{"compound": "InCl", "space_group": "Cmcm", "method": "r2SCAN", "shear modulus of elasticity [GPa]": 7, "Young modulus [GPa]": 19}
{"compound": "LiBeP", "space_group": "P63mc", "method": "r²SCAN+rVV10", "shear modulus of elasticity [GPa]": 67, "Young modulus [GPa]": 158}
{"compound": "As2Se3", "space_group": "C2/m", "method": "r²SCAN+rVV10", "shear modulus of elasticity [GPa]": 20, "Young modulus [GPa]": 49, "experimental value": "As2Se3 (amorphous): shear modulus 7 GPa; As2Se3 (amorphous, glass): Young's modulus 18.3 GPa"}
{"compound": "Sc2Mg12N3", "space_group": "R-3m", "method": "PBEsol", "shear modulus of elasticity [GPa]": 33, "Young modulus [GPa]": 82}
{"compound": "AgRhSe2", "space_group": "R3m", "method": "r²SCAN+rVV10", "shear modulus of elasticity [GPa]": 25, "Young modulus [GPa]": 69}
{"compound": "Hg2AsP3", "space_group": "Pc", "method": "r²SCAN+rVV10", "shear modulus of elasticity [GPa]": 29, "Young modulus [GPa]": 75}
{"compound": "CrB-type YSi", "method": "r2SCAN", "shear modulus of elasticity [GPa]": 70, "Young modulus [GPa]": 168}
{"compound": "ScZrN2", "space_group": "P42/mmc", "method": "r2SCAN", "shear modulus of elasticity [GPa]": 179, "Young modulus [GPa]": 430}
{"compound": "HfNiGa", "space_group": "P-62m", "method": "r2SCAN", "shear modulus of elasticity [GPa]": 93, "Young modulus [GPa]": 234}
{"compound": "GaNbO4", "space_group": "I41md", "method": "PBEsol", "shear modulus of elasticity [GPa]": 87, "Young modulus [GPa]": 229}
{"compound": "2H-GeC", "method": "r2SCAN", "shear modulus of elasticity [GPa]": 164, "Young modulus [GPa]": 382}
{"compound": "Pd2HfS4", "space_group": "I41/a", "method": "r2SCAN", "shear modulus of elasticity [GPa]": 42, "Young modulus [GPa]": 113}